{"compound": "magnesium selenide MgSe2", "space_group": "#12", "system": "(100) face, 9.2 Å thin film", "method": "hybrid DFT (HSE06)", "E_vac − E_VBM [eV]": 5.73}
{"compound": "ZrSn2S5Se", "space_group": "Cm", "system": "sheet, 1 layer", "method": "HSE06+D3", "E_vac − E_VBM [eV]": 6.77}
{"compound": "cesium gold hydride Cs2AuH5", "space_group": "#107", "system": "(100) face, 9.3 Å thin film", "method": "WC", "E_vac − E_VBM [eV]": 3.10}
{"compound": "Na2PdH6", "space_group": "Fm-3m", "system": "(111) surface, 12.5 Å film", "method": "WC", "E_vac − E_VBM [eV]": 5.70}
{"compound": "cesium rubidium iodide Cs3Rb2I5", "system": "(100)-cut slab, approximately 8 Å thick, {211} in cubic notation, with potassium replacing the outermost cesium", "method": "DFT (PBEsol)", "E_vac − E_VBM [eV]": 5.08}
{"compound": "potassium lutetium oxide KLuO2", "space_group": "#194", "system": "(11-20) face, 8.4 Å thin film", "method": "optPBE-vdW", "E_vac − E_VBM [eV]": 3.24}
{"compound": "Sc2CrF8", "space_group": "C2/m", "system": "(110) surface, 10.2 Å film", "method": "r2SCAN+rVV10", "E_vac − E_VBM [eV]": 5.52}
{"compound": "beryllium mercury zinc telluride Be2HgZnTe4", "space_group": "#156", "system": "(11-20) face, 10.4 Å thin film", "method": "vdW-DF3-opt1", "E_vac − E_VBM [eV]": 5.18}
{"compound": "Ag2 Ge1 Hg1 Se2 Te2 (110)", "space_group": "#42", "system": "6.1 Å thin film", "method": "DFT (LDA)", "remark": "doubtful: the cells may differ in a second way, such as a distortion that only some of them made, so their differences needn't come from the stated change", "E_vac − E_VBM [eV]": 5.44}
{"compound": "Pb3CdSeTe3", "space_group": "Amm2", "system": "(010) surface, 8.8 Å film", "method": "DFT (r2SCAN)", "E_vac − E_VBM [eV]": 4.85}
{"compound": "intermetallic NiBi2 (110)", "space_group": "#205", "system": "4.6 Å thin film", "method": "hybrid DFT (HSE06)", "E_vac − E_VBM [eV]": 4.34}
{"compound": "Ag2GeS2Se", "space_group": "Cmc21", "system": "(100) surface, 17.7 Å film", "method": "DFT (PBEsol)", "E_vac − E_VBM [eV]": 5.39}
{"compound": "cadmium zinc sulfide CdZnS2", "system": "(110)-cut slab, thickness ≈ 10 Å, indexed as {21-30} in the underlying hexagonal cell", "method": "AM05", "E_vac − E_VBM [eV]": 5.55}
{"compound": "SrSbAsO6", "space_group": "P312", "system": "(11-20) surface, 7.7 Å film", "method": "r2SCAN+rVV10", "E_vac − E_VBM [eV]": 7.41}
{"compound": "C4 Mo2 Si1 Zr1 (11-20)", "space_group": "#156", "system": "6.8 Å thin film", "method": "hybrid DFT (HSE06)", "E_vac − E_VBM [eV]": 4.14}
{"compound": "C3NH5Br", "system": "I substituting for Br in a sheet, 16.7% I", "method": "sX-LDA", "remark": "doubtful: the cell isn't fully relaxed", "E_vac − E_VBM [eV]": 7.16}
{"compound": "hafnium zirconium tin sulfide HfZrSnS6", "space_group": "#146", "system": "two-dimensional (2D) nanosheet, 2 layers thick", "method": "r2SCAN+D3(BJ)+SOC", "E_vac − E_VBM [eV]": 6.90}
{"compound": "Ga2SeTe2", "space_group": "Cc", "system": "(010) surface, 10.5 Å film", "method": "hybrid DFT (HSE06)", "E_vac − E_VBM [eV]": 5.60}
{"compound": "cadmium zinc sulfide CdZn2S3", "space_group": "#157", "system": "(10-10) face, 17.5 Å thin film", "method": "hybrid DFT (HSE06)", "E_vac − E_VBM [eV]": 6.58}
{"compound": "Hg4 Se2 Te3 Zn1 (11-20)", "space_group": "#160", "system": "8.9 Å thin film", "method": "DFT (PBEsol)", "E_vac − E_VBM [eV]": 5.10}
{"compound": "strontium yttrium gold selenide SrYAuSe3", "space_group": "#11", "system": "(010) face, 10.2 Å thin film", "method": "DFT (LDA)", "E_vac − E_VBM [eV]": 5.51}
{"compound": "Mg1 Pb4 S4 Se1 (110)", "space_group": "#12", "system": "11.6 Å thin film", "method": "DFT (r2SCAN)", "E_vac − E_VBM [eV]": 4.87}
{"compound": "rhombohedral CrI3", "system": "two-dimensional (2D) nanosheet, 2 layers thick", "method": "DFT (LDA)", "E_vac − E_VBM [eV]": 5.90}
{"compound": "Al2 In2 P1 Sb3 (010)", "space_group": "#8", "system": "8.7 Å thin film", "method": "HSEsol", "E_vac − E_VBM [eV]": 5.35}